Task: estimate the HSE06 hybrid DFT result for Zn3SnSe2STe [Cm, monoclinic].
Answer: average volume per atom 25.8 Å³/atom

Task: estimate the DFT (PBEsol) result for SnGeSeTe [R3m, rhombohedral] (under 1.5 GPa pressure) (remark: without LO-TO splitting).
Answer: maximum zone-center phonon frequency (no LO-TO splitting) 166 cm-1

Q: What does r2SCAN+D3(BJ) give for Ge2STeSe2 [Cm, monoclinic] (cell parameters taken from Si2STeSe2)?
A: The lowest q = 0 optical phonon frequency ν_opt (minus sign if imaginary) is 55.31 cm-1.

Q: What does HSE06 hybrid DFT give for KFr2SbH2F4 [I4/mmm, tetragonal]?
A: The electron effective mass is 0.70 m_0.

Q: What does HSE06 hybrid DFT give for InNbCu4 intermetallic [F-43m, cubic]?
A: The net magnetization is 0.33 Bohr magnetons per atom.

Task: estimate the DFT (PBEsol) result for ordered Mg0.5Hg0.5S [Pmc21, orthorhombic].
Answer: lowest q = 0 optical phonon frequency ν_opt (minus sign if imaginary) 24.70 cm-1

Task: estimate the HSE06 hybrid DFT result for iron tungsten boride (FeWB4) [Immm, orthorhombic].
Answer: density of states N(E) averaged over approximately EF ± 0.2 eV 0.239 states/eV per atom, spin polarization near EF -27.87 % and largest atomic spin magnetic moment 3.559 μB

Q: What does r2SCAN meta-GGA give for Ta2Ni4Al3Ge3 [I4/mmm]?
A: The volumetric mass density is 9.261 g/cm3, the mean NN distance is 2.545 Å, the a-axis lattice constant is 4.025 Å, the lattice parameter c is 19.82 Å, the average distance d_avg from Al to the 4 nearest atoms is 2.481 Å and the average distance d_avg from Ge to the 4 nearest atoms is 2.502 Å.